berthierite (FeSb2S4) (space group Pnma) was studied in r2SCAN, where its average phonon frequency of the Fe atoms equals 137 cm^-1, its average phonon frequency of the Sb atoms equals 110 cm^-1 and its average phonon frequency of the S atoms equals 219 cm^-1.

Within r2SCAN+rVV10, ordered Mg$_{0.2}$Cd$_{0.8}$Te (space group I$\bar{4}$m2) is found to have a DOS-weighted average phonon frequency ω$_{av}$ of 113 cm^-1, a Debye temperature from the first moment of the phonon density of states of 216 K, a largest phonon DOS gap of 65 cm^-1, a ZPVE of 21.0 meV per atom and a specific heat at constant volume at 298 K of 0.217 J/g·K.

RbPt(SO4)2 (space group P-1) was studied in r2SCAN, where its DOS-weighted average phonon frequency ω$_{av}$ equals 467 cm^-1, its Debye temperature from the first moment of the phonon density of states equals 897 K, its largest phonon DOS gap equals 204 cm^-1, its ZPVE equals 86.9 meV per atom and its specific heat at constant volume at 298 K equals 0.423 J/g·K.

Within r2SCAN+rVV10, AgSbS$_{2}$ (space group Pnma) is found to have a DOS-weighted average phonon frequency ω$_{av}$ of 157 cm^-1, a Debye temperature from the first moment of the phonon density of states of 301 K, a largest phonon DOS gap of 0 cm^-1, a ZPVE of 29.1 meV per atom and a specific heat at constant volume at 298 K of 0.319 J/g·K.

AgOCN (space group P21/m) was studied in r2SCAN+rVV10, where its DOS-weighted average phonon frequency ω$_{av}$ equals 497 cm^-1, its Debye temperature from the first moment of the phonon density of states equals 954 K, its largest phonon DOS gap equals 860 cm^-1, its ZPVE equals 92.5 meV per atom and its specific heat at constant volume at 298 K equals 0.477 J/g·K.

PbBi$_{6}$Te$_{10}$ (space group R$\bar{3}$m) was studied in r2SCAN+rVV10, where its average phonon frequency of the Pb atoms equals 59 cm^-1, its average phonon frequency of the Bi atoms equals 69 cm^-1 and its average phonon frequency of the Te atoms equals 91 cm^-1.

Within r2SCAN+rVV10, BaAg$_{2}$GeSe$_{2}$S$_{2}$ (space group C2) is found to have an average phonon frequency of the Ba atoms of 81 cm^-1 and an average phonon frequency of the S atoms of 231 cm^-1.